Simulation summary

When Mn (Fmmm) is calculated with LAK, the net magnetic moment μ is 0.00 μ_B/atom. We ran SCAN on MnSe (manganese monoselenide) (I-4m2, #119) (+2% biaxial strain parallel to (110), zero out-of-plane strain) and found that its net magnetic moment μ is 0.00 μ_B/atom. In the lab, NiCo (Fm-3m) shows a saturation moment per atom of 1.2 μB (extrapolated to 0 K and infinite field, magnetic induction). When NiCo (P4/mmm, #123) is calculated with GGA-PBEsol, the net magnetic moment μ is 1.11 μ_B/atom. We ran rev-vdW-DF2 on FeZnSe2 (P-4m2, #115) (+1% axial strain in the [001] direction) and found that its net magnetic moment μ is 0.00 μ_B/atom. We ran r²SCAN on CsFe2SiAs (I4mm) and found that its net magnetic moment μ is 0.54 μ_B/atom. When NiAs-type chromium monoselenide (P6_3/mmc, #194) is calculated with GGA-PBE (remark: not the ground state), the net magnetic moment μ is 1.93 μ_B/atom. We ran GGA-PBEsol on CrLiPBr (P3m1, #156) (+4.5% biaxial strain parallel to (0001), zero out-of-plane strain) and found that its net magnetic moment μ is 0.75 μ_B/atom. Measurements on LaFeO3 (orthorhombic perovskite, Pnma) find a saturation moment per atom of 0.0088 μB (single crystal, in a saturating field, weak ferromagnetic moment of canted antiferromagnet, bulk). We ran r²SCAN on rhombohedral lanthanum iron oxide (R-3c, #167) and found that its net magnetic moment μ is 0.99 μ_B/atom.